Within optB88-vdW//r2SCAN+rVV10, the reaction [CHO2]* + HfCl4 → Cl* + [CHO2]HfCl3 at a full inhibitor layer of HCOOH (bound by HCOOH + OH* → CHO2* + H2O; 4.1 per nm²), less one molecule per cell, on amorphous SiO2 with 4.1 OH per nm² (1.45 nm² cell) (remark: not checked against measurements; an unconfirmed saddle; one patch of a glass that a learned potential made; the slab has a lower form) is found to have a ΔE_TS (vs. separated reactants) of -0.40 eV and an activation barrier from the adsorbed state of 0.65 eV.